1. 2H-MoSe2, Re substitutional on Mo: r2SCAN+rVV10 with HSE06 band edges (remark: The perfect crystal gains by a distortion that a defect or a carrier set off in another calculation, so it is probably unstable at 0 K, and these numbers are for the undistorted form) ZPL (h⁺ capture at q = 0) 0.97 eV, relaxation energy E_rel (hole capture, initial charge 0) 0.18 eV, ⟨ħω⟩ (h⁺ capture, initial q = 0) 19 meV, lower-bound Huang-Rhys factor for capture of a hole by the defect with charge 0 9.4, ΔE_b (classical, nonradiative hole capture, q = 0) 0.85 eV, emission peak energy for radiative hole capture in charge state 0 0.79 eV
2. ordered Sc0.25Ga0.75N (space group #8), Mg substitutional on Ga, site 2a: 0.24 0 0.9: hybrid DFT (HSE06) zero-phonon line for electron capture in charge state 0 2.91 eV, reorganization energy for electron capture by the q = 0 defect 0.64 eV, mean phonon energy E_ph for capture of an electron by the 0 charge state 60 meV, lower bound on the HR factor for electron capture at charge 0 10.6, configuration-coordinate crossing-point barrier for electron capture by the 0 charge state 2.03 eV, luminescence band maximum for radiative capture of an electron by the defect with charge 0 2.28 eV
3. alpha-Si3N4 (space group P31c), Rh on Si's site, site 6c at 0.08 0.51 0: hybrid DFT (HSE06) zero-phonon line for electron capture in charge state 0 3.52 eV, reorganization energy for electron capture by the q = 0 defect 0.79 eV, mean phonon energy E_ph for capture of an electron by the 0 charge state 103 meV, lower bound on the HR factor for electron capture at charge 0 7.6, configuration-coordinate crossing-point barrier for electron capture by the 0 charge state 2.39 eV, luminescence band maximum for radiative capture of an electron by the defect with charge 0 2.74 eV
4. monoclinic CaGe2O5, Al substitutional on Ge, site 4a: 0 0 0: r2SCAN with HSE06 band edges (remark: further charges may be stable) zero-phonon line for electron capture in charge state 0 2.96 eV, reorganization energy for electron capture by the q = 0 defect 1.22 eV, mean phonon energy E_ph for capture of an electron by the 0 charge state 62 meV, lower bound on the HR factor for electron capture at charge 0 19.6, configuration-coordinate crossing-point barrier for electron capture by the 0 charge state 0.62 eV, luminescence band maximum for radiative capture of an electron by the defect with charge 0 1.74 eV